Calculations on tetragonal In2Te3 (I41md, tetragonal) with r²SCAN+rVV10 (remark: without LO-TO splitting) yield a highest optical phonon frequency at Γ of 205 cm^-1.

Calculations on negative charge carriers (e⁻) in nadorite (PbSbO2Cl) with r²SCAN + spin-orbit coupling yield a maximum PF/τ at 300 K of 2.5 ×10¹⁰ W/(m K² s), a maximum PF/τ at 600 K of 6.9 ×10¹⁰ W/(m K² s) and a maximum PF/τ at 900 K of 16 ×10¹⁰ W/(m K² s).

Calculations on Gd2Ti2O7 (Fd-3m) with r2SCAN yield a vibrational contribution to the free energy at 50 K of 61 meV/atom, a vibrational contribution to the free energy at 100 K of 59 meV/atom, a vibrational contribution to the free energy at 200 K of 47 meV/atom, a vibrational contribution to the free energy at 298 K of 28 meV/atom, a vibrational contribution to the free energy at 600 K of -68 meV/atom and a vibrational contribution to the free energy at 1000 K of -251 meV/atom.

With r²SCAN+U, we obtain for SrMgCr(PO4)2 (P-1) (at 300 K) an upper cut-off frequency enclosing 50% of the integrated spectral thermal conductivity κ(ω) of 61 cm^-1 and an upper cut-off frequency enclosing 90% of the integrated spectral thermal conductivity κ(ω) of 235 cm^-1.

Calculations on hexagonal Tl3AsO4 (P63, hexagonal) with r2SCAN yield a ΔE_hull of 0.0 meV/atom, a cohesion energy of 3.75 eV/atom, a volumetric mass density of 7.26 g/cm3 and a spin-orbit-corrected formation energy per atom of -1.129 eV/atom.

With HSE06 + spin-orbit coupling, we obtain for hole carriers in trigonal LaMgAuP2 (P3m1, trigonal) a thermopower at 300 K for a doping level of 1e+18 cm⁻³ of 426 μV K⁻¹, a thermopower at 300 K for a doping level of 1e+19 cm⁻³ of 240 μV K⁻¹, a thermopower at 300 K for a doping level of 1e+20 cm⁻³ of 90 μV K⁻¹ and a thermopower at 300 K for a doping level of 1e+21 cm⁻³ of 23 μV K⁻¹.

With r2SCAN, we obtain for rhombohedral Ba4Nb2TeO12 (R3m, rhombohedral) a maximum polar-mode LO frequency ωLO of 863 cm^-1.

With r2SCAN, we obtain for monoclinic ZnAl2Se2S2 (C2, monoclinic) (remark: signs depend on the cell's orientation) a piezoelectric coefficient e14 of -0.01 C/m², a piezoelectric coefficient e16 of 0.13 C/m², a piezoelectric coefficient e21 of 0.14 C/m², a piezoelectric coefficient e22 of 0.00 C/m², a piezoelectric coefficient e23 of -0.11 C/m² and a piezoelectric coefficient e25 of 0.00 C/m².